With r2SCAN, we obtain for an O vacancy with added N near the interface of amorphous Al2O3 on bixbyite In2O3(001) (7.3 Å into the bixbyite In2O3 from interface 1) (remark: one site in one model; the same calculation in HSE06 missed its lab check) a transition level above valence band of bixbyite In2O3 (+2/0) of 0.73 eV and a transition level above valence band of bixbyite In2O3 (0/-1) of 1.29 eV.